Computed values

optB86b-vdW predicts that a bilayer of H-MoSTe (S-Mo-Te from the bottom) on MoSe2 in AbA AbA stacking (anion positions in capital letters, lowest plane first, strained to remove the lattice mismatch) (remark: not checked against measurements) has an electrostatic potential of the top vacuum region relative to the bottom one of 1385.7 mV.